Calculated properties

## CsKSeTe (space group P3m1, trigonal), uniaxial strain ∥ [11-20]: +1.2%
WC results
mean electron effective mass: 0.37 electron masses